Calculated properties

Within MACE-MPA-0 (machine-learned potential), Hf4TaW3Si4 (I-42m) (-2.25% biaxial strain in the (001) plane) is found to have an average volume per atom of 17 A^3/atom.